DFT results

Formula & Space group & Functional & Remark & Formation energy referenced to the P21/m phases of BaN$_{3}$Cl and BaN$_{3}$Br [meV atom⁻¹] \\
\hline
Ba$_{2}$N$_{6}$BrCl & Pm, #6 & PBEsol+D3 & doubtful: it includes the strain energy of another functional's geometry & 4.022 \\